Simulation summary

Crystal & Symmetry & System & Method & Remark & Result \\
\hline
Ni2SiO4 & #227 & Pd_Ni center, 1 in 8 & r²SCAN & doubtful & net spin moment of the cell 16 μB \\
Ni2Rh3Hf3B & #189 & neutral V_Ni center, 27-atom cell & r2SCAN+rVV10 & - & density of states within about 0.4 eV of the Fermi level 0.440 states/eV per atom \\